Crystal  Space group  Case  Theory  Remark  (2−/0) transition level above the valence band [eV]  (2−/0) transition level below the conduction band [eV]  (3−/2−) triple acceptor level above the valence band [eV]  (3−/2−) triple acceptor level below the conduction band [eV]
HfO2  Pca21  interstitial Co  hybrid DFT (HSE06)  a lower state may be missing; less sure for a partly filled d or f shell; the host's gap may be too narrow; this method missed its lab check  5.28  0.81  5.71  0.38